First-principles data

CdZnTe2 [P3m1], -0.75% uniaxial strain along [11-20] by PET-OMat-S (machine-learned potential) -> volume 33 Å³ per atom